formula	symmetry	functional	remark	result
KAsF6	C2/m	PBEsol	doubtful	directionally averaged hole effective mass (harmonic mean) 8.031 m₀
YBi3O4Se2	Amm2	HSE03+SOC	-	directionally averaged hole effective mass (harmonic mean) 0.470 m₀; formation energy referenced to the I4/mmm phases of Bi2O2Se and Y2O2Se 1.225 meV atom⁻¹
Hg4Mg8TeS7Se4	P3m1	r2SCAN	-	directionally averaged hole effective mass (harmonic mean) 0.314 m₀
AlGaTeSe4	I-4	r2SCAN	-	directionally averaged hole effective mass (harmonic mean) 0.977 m₀; G_VRH 21.34 GPa; E_VRH 48.32 GPa; formation energy referenced to the I4/m phases of Al2TeSe4 and Ga2TeSe4 1.874 meV atom⁻¹; polycrystalline Poisson's ratio ν (Hill average) 0.132; longitudinal wave velocity of the polycrystalline aggregate 3.248 km/s
ordered In0.6Ga0.4P	Imm2	r²SCAN+D3(BJ)-ATM	-	directionally averaged hole effective mass (harmonic mean) 0.210 m₀
MoPt2SeS4Te	P1	r²SCAN+rVV10	doubtful: the gap is so narrow that the bands may be inverted	directionally averaged hole effective mass (harmonic mean) 0.821 m₀
Pb3SrO4	Cmmm	HSE06	doubtful	directionally averaged hole effective mass (harmonic mean) 0.134 m₀
LiCd2GaS4	I-42m	r2SCAN	-	directionally averaged hole effective mass (harmonic mean) 0.525 m₀; G_VRH 19.65 GPa; E_VRH 52.44 GPa; C11 68.81 GPa; C12 41.07 GPa; C13 46.94 GPa